{"compound": "AlIn4N3P2", "space_group": "R3m", "system": "(11-20) slab, t_film = 5.5 Å", "method": "HSE06", "computed min. direct gap [eV]": 1.364}
{"compound": "Ru-Pt-Ag compound Ru2PtAg", "space_group": "Cm", "method": "HSE06", "density of electronic states g(E) within roughly 0.4 eV on either side of the Fermi level [states/eV per atom]": 0.645}
{"compound": "ClFeLiMoO4", "space_group": "P21/m", "system": "In(Fe) defect, 1 of 4 replaced", "method": "PBEsol", "density of electronic states g(E) within roughly 0.4 eV on either side of the Fermi level [states/eV per atom]": 0.335, "spin polarization ratio near the Fermi energy [%]": -98.04, "net spin magnetic moment per cell [μ_B]": 11, "highest spin moment of any atom [μ_B]": 3.258}
{"compound": "Bi3BrO4", "space_group": "P4/mmm", "system": "neutral Bi(i) defect, 32-site supercell, all Δμ = 0 relative to the elemental phases", "method": "HSE06", "remark": "doubtful: it includes the strain energy of another functional's geometry", "E_form [eV]": 5.50}
{"compound": "hafnium silicide Hf3Si2", "space_group": "P4/mbm", "method": "r2SCAN", "density of electronic states g(E) within roughly 0.4 eV on either side of the Fermi level [states/eV per atom]": 0.614}
{"compound": "scandium titanium nitride Sc3Ti5N8", "space_group": "R-3m", "system": "neutral Ti(Sc) defect, 32-site supercell", "method": "SOGGA11", "density of electronic states g(E) within roughly 0.4 eV on either side of the Fermi level [states/eV per atom]": 0.379}
{"compound": "BaBeHP", "space_group": "P3m1", "system": "Cu(Be) defect, 1 of 9 replaced", "method": "HSE06", "computed widest gap in the density of states around EF [eV]": 1.322, "computed E_LUMO − E_HOMO [eV]": 0.000}
{"compound": "zirconium titanium antimonide ZrTiSb2", "space_group": "P21", "system": "(001) slab, t_film = 11.0 Å", "method": "PBEsol", "specific surface energy [J/m2]": 1.61}